{"compound": "IrCuAs2I2", "space_group": "P21/c", "method": "DFT-LDA", "wavenumber of the lowest-lying optical phonon at the Brillouin zone centre (negative if imaginary) [cm^-1]": -48.85}
{"compound": "InGaAs2", "space_group": "P3m1", "method": "DFT (PBE)", "wavenumber of the lowest-lying optical phonon at the Brillouin zone centre (negative if imaginary) [cm^-1]": 46.00}
{"compound": "6H-barium titanate", "system": "-1% uniaxial strain parallel to [1-100]", "method": "rigid-ion Morse (force field)", "wavenumber of the lowest-lying optical phonon at the Brillouin zone centre (negative if imaginary) [cm^-1]": 68.87}
{"compound": "B3N2P", "space_group": "Cm", "method": "rev-vdW-DF2", "wavenumber of the lowest-lying optical phonon at the Brillouin zone centre (negative if imaginary) [cm^-1]": 301.1}
{"compound": "CSi3", "space_group": "Pm", "method": "DFT (PBEsol)", "wavenumber of the lowest-lying optical phonon at the Brillouin zone centre (negative if imaginary) [cm^-1]": 106.8}
{"compound": "PbMgSSe", "space_group": "P4/mmm", "method": "PET-OMat-S (machine-learned potential)", "wavenumber of the lowest-lying optical phonon at the Brillouin zone centre (negative if imaginary) [cm^-1]": -152.1}
{"compound": "GeSi5", "space_group": "P-3m1", "method": "DFT (PBEsol)", "wavenumber of the lowest-lying optical phonon at the Brillouin zone centre (negative if imaginary) [cm^-1]": 54.36}
{"compound": "Pb6MgZnSe8", "space_group": "P2/m", "method": "GFN1-xTB (tight binding)", "wavenumber of the lowest-lying optical phonon at the Brillouin zone centre (negative if imaginary) [cm^-1]": -39.81}
{"compound": "Zn2SeTe", "space_group": "P3m1", "method": "DFT (PBE)", "wavenumber of the lowest-lying optical phonon at the Brillouin zone centre (negative if imaginary) [cm^-1]": 44.87}
{"compound": "LiCaP", "space_group": "P-62m", "system": "+2% biaxial strain parallel to (0001)", "method": "DFT (PBEsol)", "wavenumber of the lowest-lying optical phonon at the Brillouin zone centre (negative if imaginary) [cm^-1]": 144.3}
{"compound": "RuCoNiAl6", "space_group": "Imm2", "method": "PET-OMat-S (machine-learned potential)", "wavenumber of the lowest-lying optical phonon at the Brillouin zone centre (negative if imaginary) [cm^-1]": 83.86}
{"compound": "L12 Au3Cu", "system": "-1% uniaxial strain parallel to [001]", "method": "PET-OMAD-S (machine-learned potential)", "wavenumber of the lowest-lying optical phonon at the Brillouin zone centre (negative if imaginary) [cm^-1]": 84.28}
{"compound": "Al5P3Sb2", "space_group": "R3m", "method": "PET-OMat-S (machine-learned potential)", "wavenumber of the lowest-lying optical phonon at the Brillouin zone centre (negative if imaginary) [cm^-1]": 40.38}
{"compound": "CuAu-ordered InGaSb2", "system": "-1% uniaxial strain parallel to [110]", "method": "PET-OMat-S (machine-learned potential)", "wavenumber of the lowest-lying optical phonon at the Brillouin zone centre (negative if imaginary) [cm^-1]": 40.59}
{"compound": "rock-salt zinc oxide", "space_group": "Fm-3m", "system": "-2% biaxial strain parallel to (110)", "method": "DFT (PBE)", "wavenumber of the lowest-lying optical phonon at the Brillouin zone centre (negative if imaginary) [cm^-1]": 200.5, "mean high-frequency relative permittivity": 5.433, "experimental value": "unstrained ZnO (wurtzite, P63mc): electronic permittivity = 3.75"}
{"compound": "GaBAsP", "space_group": "R3m", "method": "rev-vdW-DF2", "wavenumber of the lowest-lying optical phonon at the Brillouin zone centre (negative if imaginary) [cm^-1]": 98.55}
{"compound": "wurtzite magnesium oxide", "system": "-0.8% uniaxial strain parallel to [1-100]", "method": "DFT (PBEsol)", "wavenumber of the lowest-lying optical phonon at the Brillouin zone centre (negative if imaginary) [cm^-1]": 187.2}
{"compound": "LiTaO3 (lithium tantalate)", "space_group": "Cmcm", "system": "-1% biaxial strain parallel to (100)", "method": "PET-OMAD-S (machine-learned potential)", "wavenumber of the lowest-lying optical phonon at the Brillouin zone centre (negative if imaginary) [cm^-1]": 89.74}
{"compound": "NbCo2Mo", "space_group": "P4mm", "method": "PET-OMat-S (machine-learned potential)", "wavenumber of the lowest-lying optical phonon at the Brillouin zone centre (negative if imaginary) [cm^-1]": 143.8}
{"compound": "RhMoAl2", "space_group": "P4/mmm", "method": "PET-OMat-S (machine-learned potential)", "wavenumber of the lowest-lying optical phonon at the Brillouin zone centre (negative if imaginary) [cm^-1]": 53.23}
{"compound": "InGaAlN3", "space_group": "Imm2", "method": "MACE-MPA-0 (machine-learned potential)", "wavenumber of the lowest-lying optical phonon at the Brillouin zone centre (negative if imaginary) [cm^-1]": 124.6}
{"compound": "Fe3PtPd4", "space_group": "P4/mmm", "method": "EAM (force field)", "wavenumber of the lowest-lying optical phonon at the Brillouin zone centre (negative if imaginary) [cm^-1]": 84.01}
{"compound": "beta-silicon nitride", "method": "non-SCC DFTB (tight binding)", "wavenumber of the lowest-lying optical phonon at the Brillouin zone centre (negative if imaginary) [cm^-1]": 133.0}
{"compound": "In2GaP3", "space_group": "Imm2", "method": "DFT (PBEsol)", "wavenumber of the lowest-lying optical phonon at the Brillouin zone centre (negative if imaginary) [cm^-1]": 67.26}